DFT results

Q: What does DFT-LDA give for Zr2Pb (space group No. 140) (remark: doubtful: it includes the strain energy of another functional's geometry)?
A: The E_f is -0.22 eV per atom.